Calculated properties

We ran DD-PBE0 on HSE06 geometries on Ir incorporated on the Si sublattice in 4H-SiC (4H polytype, charge 0, spin 1/2, on the hexagonal site of Si, about Cs symmetry, nucleus: Si with 4 C at 1.88 to 1.89 Å, 3.11 Å from the atom with the most spin) (remark: the isotropic part lacks core polarization) and found that its ²⁹Si Fermi contact term is -27.9 MHz and its A_dip(²⁹Si) (A∥ = A_iso + 2A_dip) is -1.46 MHz.
We ran r²SCAN on HSE06 geometries on the Zn–Ni complex (Zn_{Si}–Niᵢ) in diamond cubic Si (charge -1, spin 1/2, about Cs symmetry, nucleus: Si with 4 Si at 2.36 Å, 5.88 Å from the atom with the most spin, mean of 2 alike) (remark: the isotropic part lacks core polarization) and found that its ²⁹Si Fermi contact term is -19.5 MHz and its A_dip(²⁹Si) (A∥ = A_iso + 2A_dip) is -2.62 MHz.
When the C–C complex (C_{N}–C_{N}) in Si₂N₂O (Cmc2₁, No. 36) (charge 0, spin 1, about C1 symmetry, nucleus: Si with 1 O at 1.63 Å, 2 N at 1.72 to 1.73 Å and 1 C at 1.80 Å, 3.55 Å from the atom with the most spin) is calculated with DD-PBE0 on HSE06 geometries (remark: the isotropic part lacks core polarization), the ²⁹Si Fermi contact term is 19.9 MHz and the A_dip(²⁹Si) (A∥ = A_iso + 2A_dip) is -0.73 MHz.
When Bi incorporated on the Si sublattice in alpha-quartz SiO₂ (P3₂21, No. 154) (charge 0, spin 1/2, about C1 symmetry, nucleus: Si with 4 O at 1.59 to 1.63 Å, 1.62 Å from the atom with the most spin) is calculated with PBEsol on HSE06 geometries (remark: the isotropic part lacks core polarization), the ²⁹Si Fermi contact term is 6.14 MHz and the A_dip(²⁹Si) (A∥ = A_iso + 2A_dip) is -1.15 MHz.